formula, symmetry, case, theory, volume per atom [Å3/atom]
Ba3Sn2, P43212, uniaxial [001] strain of -1.5%, r2SCAN meta-GGA, 39.9
Al2NAs, P-4m2, -, DFT (PBE), 16.0
TiSi3O8, P3, under 1.5 GPa pressure, rigid-ion Morse (force field), 17.6
GeSi3C3Sn, R3m, uniaxial [1-100] strain of -0.5%, DFT (PBEsol), 13.8